{"formula": "rubidium lutetium fluoride RbLuF4", "sg": "Cmcm", "xc": "PBE0", "computed minimum vertical gap between the valence and conduction bands [eV]": 8.96, "theoretical density [g cm⁻³]": 4.52}
{"formula": "CaAlSiH", "sg": "P3m1", "xc": "HSE06", "computed minimum vertical gap between the valence and conduction bands [eV]": 1.69}
{"formula": "lithium molybdenum nitride Li6MoN4", "sg": "P42/nmc", "xc": "HSE06", "computed minimum vertical gap between the valence and conduction bands [eV]": 3.97, "theoretical density [g cm⁻³]": 3.02}
{"formula": "YbMg2Sb2", "sg": "P-3m1", "xc": "HSE06", "computed minimum vertical gap between the valence and conduction bands [eV]": 1.78}